DFT results

AlGa₃Li₂As₂Te₄ [Cm, No. 8]
functional: r²SCAN+rVV10
calculated E_gap: 1.05 eV

PtPdSe₂ [P4₂/m, No. 84]
functional: HSE06 hybrid DFT
enthalpy of formation: -0.49 eV per atom